{"formula": "C at an asymmetric GB (misorientation angle 22°, planes (10 -9 -1 7)/(5 -11 6 7)) in Ru (hcp)", "case": "putative ground state, 1.69 solutes/nm²", "xc": "RPBE", "remark": "not checked against measurements; the solute changed the boundary's structure", "per-solute average segregation energy vs. the ground-state site in bulk Ru, negative if bound [eV]": -1.49}